loss of one I atom from adsorbed SiCl<sub>2</sub>I<sub>2</sub> to the Co/Si-terminated CoSi<sub>2</sub>(110) surface, leaving SiCl<sub>2</sub>I* and I* by harmonic transition-state theory on optB88-vdW//rev-vdW-DF2 (remark: the same calculation in rev-vdW-DF2 missed its lab check on barriers) => log10 k<sub>f</sub>(200 °C) in s⁻¹ 10.4, log10 k<sub>f</sub>(300 °C) in s⁻¹ 10.9, log10 k<sub>f</sub>(400 °C) in s⁻¹ 11.2, log10(k<sub>rev</sub>/s⁻¹) at 300 °C, per site at unit coverages -1.6, log10 of the reactive sticking coefficient at 300 °C 0.0
reaction Si2Cl6* → SiCl2SiCl3* + Cl* on Si-terminated IrSi(011) (axes b < a < c) precovered with 2.5 CH2CHCH2 per nm², 1.57 nm² cell by harmonic transition-state theory on optB88-vdW//rev-vdW-DF2 (remark: the same calculation in rev-vdW-DF2 missed its lab check on clean surfaces' barriers; the barrier may be too high, as the path starts above the reactants' lowest state; may be too fast, as any rise to the separated fragments isn't counted) => log10 k<sub>f</sub>(200 °C) in s⁻¹ -1.2, log10 k<sub>f</sub>(300 °C) in s⁻¹ 1.2, log10 k<sub>f</sub>(400 °C) in s⁻¹ 2.8, log10 of the reactive uptake coefficient at 300 °C, excluding site blocking by the layer -10.0
bond-breaking step CH<sub>3</sub>OH* → CH<sub>2</sub>OH* + H* on chlorine-precovered ruthenium (0001), 5.9 Cl nm⁻², 1.02 nm² cell by harmonic transition-state theory on r2SCAN+rVV10//rev-vdW-DF2 (remark: the same calculation in rev-vdW-DF2 missed its lab check on clean surfaces' barriers) => log10 k<sub>f</sub>(200 °C) in s⁻¹ 3.9, log10 k<sub>f</sub>(300 °C) in s⁻¹ 5.4, log10 k<sub>f</sub>(400 °C) in s⁻¹ 6.4, log10(k<sub>rev</sub>/s⁻¹) at 300 °C, per site at unit coverages 7.3
Al–Cl bond cleavage (Al(N(CH<sub>3</sub>)<sub>2</sub>)2Cl* → Al(N(CH<sub>3</sub>)<sub>2</sub>)2* + Cl*) on the Al/Ru termination of RuAl(110) by harmonic transition-state theory on rev-vdW-DF2 (remark: this method missed its lab check on barriers) => log10 k<sub>f</sub>(200 °C) in s⁻¹ 9.5, log10 k<sub>f</sub>(300 °C) in s⁻¹ 10.1, log10 k<sub>f</sub>(400 °C) in s⁻¹ 10.5, log10(k<sub>rev</sub>/s⁻¹) at 300 °C, per site at unit coverages 12.8, log10 of the reactive sticking coefficient at 300 °C 0.0
dissociation step *CHCHCCHCHC → *CHCHCCH + *CHC on the (100) facet of Rh by harmonic transition-state theory on rev-vdW-DF2 (remark: this method missed its lab check on barriers) => log10 k<sub>f</sub>(200 °C) in s⁻¹ 2.6, log10 k<sub>f</sub>(300 °C) in s⁻¹ 4.5, log10 k<sub>f</sub>(400 °C) in s⁻¹ 5.8, log10(k<sub>rev</sub>/s⁻¹) at 300 °C, per site at unit coverages 1.9
IrH(PF<sub>3</sub>)<sub>4</sub>* → IrH(PF<sub>3</sub>)<sub>3</sub>* + PF<sub>3</sub>* on CO/Ir(111) (CO precoverage = 5.6 nm⁻²), 1.61 nm² cell by harmonic transition-state theory on r2SCAN+rVV10//rev-vdW-DF2 (remark: the same calculation in rev-vdW-DF2 missed its lab check on clean surfaces' barriers; an adsorbed state may be short-lived; no saddle was found on the path) => log10 k<sub>f</sub>(200 °C) in s⁻¹ 8.9, log10 k<sub>f</sub>(300 °C) in s⁻¹ 9.7, log10 k<sub>f</sub>(400 °C) in s⁻¹ 10.2
decomposition of surface-bound (CH<sub>3</sub>)<sub>3</sub>CNH<sub>2</sub> to surface-bound (CH<sub>3</sub>)<sub>3</sub>CNH and H on Mo(110) with 3.6 coadsorbed PF<sub>3</sub> per nm², 1.12 nm² cell by harmonic transition-state theory on r2SCAN+rVV10//rev-vdW-DF2 (remark: the same calculation in rev-vdW-DF2 missed its lab check on clean surfaces' barriers; may be too fast, as any rise to the separated fragments isn't counted) => log10 k<sub>f</sub>(200 °C) in s⁻¹ 5.6, log10 k<sub>f</sub>(300 °C) in s⁻¹ 6.9, log10 k<sub>f</sub>(400 °C) in s⁻¹ 7.8
CH<sub>2</sub>N(CH<sub>2</sub>)CH<sub>2</sub>* → CH<sub>2</sub>NCH<sub>2</sub>* + CH<sub>2</sub>* on the Al/Cu-terminated η2-CuAl(001) surface, indexed with b < c < a by harmonic transition-state theory on rev-vdW-DF2 (remark: this method missed its lab check on barriers; a much lower path may exist) => log10 k<sub>f</sub>(200 °C) in s⁻¹ -3.3, log10 k<sub>f</sub>(300 °C) in s⁻¹ -0.4, log10 k<sub>f</sub>(400 °C) in s⁻¹ 1.6, log10(k<sub>rev</sub>/s⁻¹) at 300 °C, per site at unit coverages -6.2
decomposition of MoF<sub>6</sub>* to MoF<sub>5</sub>* + F* over silicon-terminated tetragonal MoSi<sub>2</sub>(112) with preadsorbed iodine (4.8 atoms/nm²), 1.24 nm² cell by harmonic transition-state theory on rev-vdW-DF2 (remark: this method missed its lab check on clean surfaces' barriers; the surface itself rearranges; the layer rearranges into a higher form than its reference, and a lower one may exist; a ligand has nearly left the adsorbed molecule; may be too fast, as any rise to the separated fragments isn't counted) => log10 k<sub>f</sub>(200 °C) in s⁻¹ 10.0, log10 k<sub>f</sub>(300 °C) in s⁻¹ 10.5, log10 k<sub>f</sub>(400 °C) in s⁻¹ 10.8
reaction SiH<sub>3</sub>CH<sub>3</sub>* → CH<sub>3</sub>* + SiH<sub>3</sub>* on Si-terminated C54-TiSi<sub>2</sub>(111) precovered with 17.6 Ti per nm², 1.36 nm² cell by harmonic transition-state theory on rev-vdW-DF2 (remark: this method missed its lab check on clean surfaces' barriers; the program warned about an electronic state; an adsorbed state may be short-lived; it may split as it lands; the barrier may be far too high, as the path may not begin at the reactant's lowest pose; the path may rise further; only an estimate, as no saddle converged; further bonds break past the saddle) => log10 k<sub>f</sub>(200 °C) in s⁻¹ -5.3, log10 k<sub>f</sub>(300 °C) in s⁻¹ -1.9, log10 k<sub>f</sub>(400 °C) in s⁻¹ 0.5
the reaction NH3* + I* → NH2* + HI* on Sc/Si-terminated ScSi(010) (axes c < a < b) by harmonic transition-state theory on rev-vdW-DF2 (remark: this method missed its lab check on barriers; a lower path, on which other bonds change too, may exist) => log10 k<sub>fwd</sub> (s⁻¹ per site, unit coverages) at 200 °C -9.2, log10 k<sub>fwd</sub> (s⁻¹ per site, unit coverages) at 300 °C -5.3, log10 k<sub>fwd</sub> (s⁻¹ per site, unit coverages) at 400 °C -2.6, log10(k<sub>rev</sub>/s⁻¹) at 300 °C, per site at unit coverages 9.0
decomposition of surface-bound CH<sub>2</sub>C(CH<sub>2</sub>)NCHCHN to surface-bound CH<sub>2</sub>C(CH<sub>2</sub>)N and CHCHN on aluminum-terminated NiAl(100) by harmonic transition-state theory on r2SCAN+rVV10//rev-vdW-DF2 (remark: the same calculation in rev-vdW-DF2 missed its lab check on barriers) => log10 k<sub>f</sub>(200 °C) in s⁻¹ -0.3, log10 k<sub>f</sub>(300 °C) in s⁻¹ 2.1, log10 k<sub>f</sub>(400 °C) in s⁻¹ 3.9, log10(k<sub>rev</sub>/s⁻¹) at 300 °C, per site at unit coverages -13.1